DFT results

1. Mg4Rh4PbSi3 (space group I4mm): PET-MAD-S 1.6 (machine-learned potential) lowest zone-centre optic mode frequency (negative when imaginary) 74.34 cm^-1
2. zinc telluride (space group P6₄22), biaxially strained by -1.2% in the (11-20) plane: bond-order (force field) (remark: doubtful: it relaxed to a cell whose proportions differ from the given one's by over 8%) lowest zone-centre optic mode frequency (negative when imaginary) 30.31 cm^-1
3. BiCuO₄ (space group Cmmm), biaxially strained by -1% in the (001) plane: HSE06 lowest zone-centre optic mode frequency (negative when imaginary) -400.7 cm^-1
4. AlCu₂Ti (space group Fm-3m): r2SCAN theoretical band gap Eg 0.0 eV
5. Co2NbSi2 (space group I4/mmm), +2.4% biaxial strain in the (100) plane: SCAN density of states N(E) averaged over approximately EF ± 0.2 eV 0.458 states/eV per atom
6. TaNbVN3 (space group P-6): r2SCAN E_f -1.2 eV/atom
7. CrGa₂ (space group P6/mmm): LDA (remark: without LO-TO splitting) maximum zone-center phonon frequency (no LO-TO splitting) 257 cm^-1
8. Al₂Se₃SrTe (space group Aem2): PBEsol polycrystalline longitudinal sound velocity 3.593 km/s, polycrystalline transverse sound velocity 2.068 km/s, elastic-constant Debye temperature TD 226.5 K